We ran PBEsol on a sheet of Nb3S3Te2Se (remark: doubtful: the cell and its end members may not have kept one structure) and found that its alloy formation energy referenced to the corresponding NbSSe and NbSTe sheets is -4.433 meV per atom.

We ran PBE on a freestanding sheet of ordered NbSTe₀.₂₅Se₀.₇₅ (remark: doubtful: it includes the strain energy of another functional's geometry) and found that its alloy formation energy referenced to the corresponding NbSSe and NbSTe sheets is -0.053 meV per atom.